Calculated properties

Au1 Pd1 (I4₁/amd, no. 141) by EAM (force field) (remark: without LO-TO splitting) => highest Γ-point phonon frequency 168 cm-1
As4 Ga3 In2 Sb1 (R3m, no. 160), +2% biaxial strain parallel to (0001), zero out-of-plane strain by DFT (PBEsol) (remark: without LO-TO splitting) => highest Γ-point phonon frequency 242 cm-1
ordered MgS₀.₅Te₀.₅ (I-42d, no. 122) by DFT (PBEsol) (remark: without LO-TO splitting) => highest Γ-point phonon frequency 331 cm-1
Cu6 Ir1 Ti1 (P4/mmm, no. 123) by PET-MAD-S 1.6 (machine-learned potential) (remark: without LO-TO splitting) => highest Γ-point phonon frequency 255 cm-1